DFT results

Within DD-PBE0 on HSE06 geometries, N on O's site next to Sn on Ga's site in InGaZnO4 in P2/m (Ga and Zn ordered in rows, charge +1, spin 1/2, on the O site with 2 Ga and 2 Zn at a mean 2.03 Å, about C1 symmetry, nucleus: Zn with 4 O at 1.93 to 2.04 Å, 2.52 Å from the atom with the most spin) is found to have an integrated spin magnetization in the atom's Voronoi volume of 0.017 electrons.
Within r²SCAN on r²SCAN+rVV10 geometries, the reaction Si-C + NH3 → Si-NH2 + H-C of one molecule with one Si-C bond in non-crystalline SiCN hydrogenated to 39 at.% H (cell formula Si$_{36}$N$_{22}$C$_{28}$H$_{54}$) (at one 1.9 Å bond picked as typical, with the attacked Si bonded to 1 N and 3 C, and the leaving C to 1 H and 3 Si at angles of 104°, 110° and 121° to the bond) (remark: barely checked against measurements; the glass is a bond-switching model; probably about 0.2 eV too low, to judge by coupled cluster on molecules) is found to have an energy of the transition state with respect to the separated reactants (free molecule and glass) of 2.96 eV and a ΔE‡ relative to the molecule's lowest minimum beside the bond of 2.56 eV.
Within r²SCAN+rVV10, a polar o-phase (Pca21) HfO$_2$ (101) film with 4 layers of metal ions and vacuum on both sides (polar axis c, with 1 × (F⁻ added on the positive face and O replaced by F on the negative face) per 36 Å² cell) (remark: the same calculation in HSE06 missed its lab check; the k-mesh can miss a band edge) is found to have an IP (bulk VBM, P⁺ surface) of 7.30 eV and an ionization energy (IE) from the bulk VBM at the face with negative polarization charge of 7.99 eV.
Within rev-vdW-DF2, the band of the antisymmetric N-H stretch of NH2 bonded to Hf and Si (one mode per cell) at the reacting site after the step N-H* + HfCl4 → N-HfCl3* + HCl on (NH$_2$ + H)/Si(100)-(2×1) with one pair on every dimer and all pairs oriented alike along the row (1.2 nm² cell) (remark: the product may have lower forms) is found to have an average length of the bonds undergoing the stretching vibration of 1.030 Å.
The nearest metal to an H on metal at an O vacancy holding one H (charge -1; with two electrons trapped on metals) in non-crystalline Ga-Zn oxide of metal composition Ga:Zn = 5:1 was studied in r2SCAN (remark: such values missed their lab check; a learned potential made the glass; most sites are probably less stable than at charge +1), where its mean absolute ⁷¹Ga quadrupolar coupling constant C_Q over 4 sites where that atom is Ga equals 20.3 MHz, its smallest magnitude of the ⁷¹Ga quadrupole coupling constant C_Q over 4 sites where the metal is Ga equals 13.6 MHz, its maximum magnitude of C_Q(⁷¹Ga) over 4 such Ga sites equals 23.6 MHz and its 1σ dispersion of the absolute quadrupole coupling constant C_Q of gallium-71 over 4 sites occupied by gallium equals 4.7 MHz.
an O vacancy in amorphous In-Ga-Zn oxide (In:Ga:Zn = 1:3:2) (168-atom sample no. 8) was studied in HISS + transition-state theory with r²SCAN prefactors (remark: a learned potential made the glass; not checked against measurements), where its activation energy for defect diffusion (charge +2, 100–400 °C) equals 1.72 eV and its log D$_0$ (base 10, D$_0$ in cm²/s) from the Arrhenius relation D = D$_0$ exp(-E$_a$/kT), q = +2, 100 to 400 °C equals -0.7.
Within RPBE//rev-vdW-DF2, CHOH adsorbed on Si-terminated ZrSi2(021) (axes c < a < b) (remark: the same calculation in rev-vdW-DF2 missed its lab check) is found to have an E$_f$ [CH$_4$(g)/H$_2$O(g)/H$_2$(g) reference] of 2.03 eV.
Within B2GP-PLYP-D3(BJ)//ωB97X-D3(BJ), the gas-phase dissociative ionization e⁻ + In(iPr-fmd)2 → In(iPr-fmd) + iPr-fmd⁺ (rearranged) + 2 e⁻ (iPr-fmd: N,N'-diisopropylformamidinato) (remark: not checked against measurements) is found to have a thermochemical onset at 0 K of 7.14 eV.
A Ga atom (in C2H6Ga; bonded to 2 C, and to F of the surface) of reacted GaMe3 (split into C2H6Ga (on F) and CH3 (on Al)) on amorphous Al$_2$O$_3$ bearing 7.2 fluorine atoms per square nanometer (coverage 0.90 per nm²) was studied in r²SCAN+rVV10 (remark: one small patch, and a learned potential made the glass; the surface is metastable, as it has a lower form; other products may be lower), where its interatomic distance between bonded Ga and C atoms equals 1.92 Å, its distance from adsorbate Ga to the bonded surface F atom equals 1.96 Å and its height above the topmost non-hydrogen atom of the adsorbate-free surface equals 0.7 Å.
Within r²SCAN+rVV10, antipolar orthorhombic (Pbca) Hf0.5Zr0.5O2 with La on 6.25% of the cation sites and compensating vacancies on 1.56% of the O sites (clamped to the polar phase's (111) plane at 0% biaxial strain, in its own lowest orientation, one quasi-random Hf15Zr15La2O63 cell) is found to have an effective coordination number of lanthanum of 6.5, an average bond length of La of 2.389 Å, an effective coordination number of hafnium of 6.8, an average bond length of Hf of 2.134 Å, an effective coordination number of zirconium of 6.6 and an average bond length of Zr of 2.146 Å.
a Ruddlesden-Popper Sr$_4$Ti$_3$O$_{10}$ supercell (2 f.u.) in which Sn replaces 1 of the Ti atoms (stress-free, space group C2/m, the ideal Ruddlesden-Popper cell's axes a ≤ b) was studied in PBEsol on r²SCAN+rVV10 geometries (remark: this method missed its lab check), where its high-frequency dielectric constant along a equals 5.36, its ion-clamped dielectric constant along b equals 5.36 and its optical permittivity ε$_∞$ along c equals 5.20.
a CuInP2S6-type monolayer of CuInP2S6 (at +4% biaxial strain, in a form with no polar shift, on the polar form's lattice) was studied in LDA (remark: not checked against measurements), where its relative energy (polar phase taken as zero) equals 326.38 meV per 10-atom cell.
the reaction Ir(CH$_2$CHCH$_2$)(CO)$_3$* + O* → Ir(CH$_2$CHCH$_2$)(CO)$_2$* + CO$_2$* on the Ir(211) surface was studied in r²SCAN+rVV10//rev-vdW-DF2 (remark: the same calculation in rev-vdW-DF2 missed its lab check; a lower path, on which other bonds change too, may exist; the barrier may be far too high, as the path may not begin at the reactant's lowest pose; only an estimate, as no saddle converged), where its activation barrier with respect to the separately adsorbed reactants equals 1.91 eV.
Within r²SCAN-D4//rev-vdW-DF2, the sublimation 1/2 Zr2(C6H18N4Si)2(NMe2)4(s) → ZrC10H30N6Si(g) (C6H18N4Si has SMILES CN(C)[Si]([N-2])(N(C)C)N(C)C) (molecular crystal, space group C2/c, 2 formula units per primitive cell) (remark: the same calculation in rev-vdW-DF2 missed its lab check on differences between like compounds) is found to have a ΔE$_{sub}$ (static, no vibrations) of 277.8 kJ/mol and an enthalpy change on sublimation at 298 K of 274.3 kJ/mol.
aqueous-phase [FeCl$_4$]− (tetrahedral, sextet) was studied in B3LYP-D4/C-PCM with no outer waters, where its highest harmonic vibrational frequency equals 354 cm^-1.
Within r2SCAN, a substrate-free layer, 1.24 nm thick, parallel to the (100) plane of CoSi$_2$ in Fm$\bar{3}$m, no. 225 (9 atomic layers, both faces Si-terminated, with 7.1 F atoms/nm² adsorbed in an ordered layer on the top face, 300 K, current along [011], by projection on atomic spheres) is found to have a layer-resolved ballistic conductance fraction (layer 6 from the top, Co plane) of 15.5 %, a layer-resolved ballistic conductance fraction (layer 7 from the top, Si plane) of 4.0 %, a layer-resolved ballistic conductance fraction (layer 8 from the top, Co plane) of 21.0 % and a layer-resolved ballistic conductance fraction (layer 9 from the top, Si plane) of 10.6 %.
Within r2SCAN, the W interstitial in AlTi$_2$N in P6$_3$/mmc, no. 194 (remark: not checked against measurements; a lower, disordered structure isn't counted) is found to have a solution energy of W relative to bulk W of 3.78 eV.
Within r²SCAN-D4//ωB97X-D3(BJ), the gas-phase dissociative ionization e⁻ + MoO2Br → MoO2 + Br⁺ + 2 e⁻ (remark: not checked against measurements) is found to have a thermochemical onset at 0 K of 15.85 eV.
Within r2SCAN, an O atom (bonded to 1 In and 3 Zn; 3.51 Å from the defect) at an O vacancy holding one H (charge -1; as H on metal; the missing O was bonded to 4 Zn; nearest metals Zn at 1.8 Å, Zn at 1.9 Å, Zn at 2.4 Å, Zn at 2.6 Å and Zn at 3.2 Å) in non-crystalline In-Zn oxide of metal composition In:Zn = 1:5 (remark: such values missed their lab check; a learned potential made the glass; it may ionize in a larger cell; metals trap two of the electrons, and in HSE06 such forms are almost never as stable as charge +1) is found to have an electric quadrupole coupling constant C_Q of the O-17 nucleus of 3.06 MHz and an EFG tensor asymmetry of 0.84.
the gas-phase reaction Li(OH) → Li + OH was studied in CCSD(T)//PBE0-D3(BJ) (remark: not checked against measurements), where its BDE_298 equals 429.3 kJ/mol.
single Hf atom on a freestanding h-BN monolayer with a tetravacancy made by removing one boron atom and its three nearest neighbours was studied in RPBE on r²SCAN+rVV10 geometries (remark: the same calculation in r2SCAN+rVV10 missed its lab check), where its maximum binding energy over all sites, relative to the free atom (positive = bound) equals 2.90 eV and its energy of the most strongly bound site measured from the adatom state on the pristine sheet equals -2.78 eV.
Within scalar-relativistic CCSD(T), the cobalt–copper neutral-atom pair in isolation (lowest electronic state found, relative to the separate atoms) (remark: not checked against measurements) is found to have an interatomic potential at 0.6 Å of 631.2 eV, an interatomic potential at 0.7 Å of 360.4 eV, an interatomic potential at 1.1 Å of 48.87 eV, an interatomic potential at 1.2 Å of 29.78 eV, an interatomic potential at 1.3 Å of 18.47 eV and an interatomic potential at 1.5 Å of 6.684 eV.
Within RPBE//r²SCAN+rVV10, the etch step (*O)SiF3 + ClF3(g) → *OClF2 + SiF4(g) (ClF3 breaking the last Si-O back bond; once the site has reacted with 1 HF) on amorphous SiO2 with 4.1 F per nm² (at the Si that starts bonded to F at 1.56, F at 1.57, F at 1.57 and O at 1.61 Å, whose 1.61 Å bond breaks, 1.45 nm² cell) (remark: not checked against measurements; a better way to the gas may need less; one patch of a glass that a learned potential made; one site of one small amorphous model; other bonds change too; the surface is metastable, as it has a lower form) is found to have a desorption energy of the gas-phase product of -0.23 eV.
Within PBE0-D3(BJ), the gas-phase reaction Al(NEt2)3 → AlH(NEt2)2 + EtN=CHMe (remark: not checked against measurements; the saddle lies below the separated products) is found to have a one-step enthalpic barrier at 298 K of 147.6 kJ/mol and a ΔS‡ (298 K, 1 bar), one step of -6 J/(mol K).